4H-silicon carbide, H-on-C substitution ($\mathrm{H_{C}}$), 4H phase, k site of the C sublattice, net charge -1, off-center relaxation of H, no phonon scattering by free electrons or holes, mean over directions
functional: PBEsol (partly with r²SCAN force constants) + T-matrix and Boltzmann transport
remark: the same calculation in r2SCAN missed its lab check on dopants that give free carriers; the defect's scattering is probably a little low; from a small supercell, whose images affect the defect strongly; rough, as a distortion around the defect is nearly unstable
300 K lattice thermal conductivity at a defect density of 1E17 cm-3: 419 W/(m·K)
phonon heat conductivity for 1 × 10¹⁸ defects per cubic centimetre at room temperature: 381 W/(m·K)
κ$_{ph}$ (T = 300 K, n$_{def}$ = 1 × 10¹⁹ cm⁻³): 256 W/(m·K)
lattice thermal conductivity at room temperature for a defect concentration of 1 × 10²⁰ cm⁻³: 101 W/(m·K)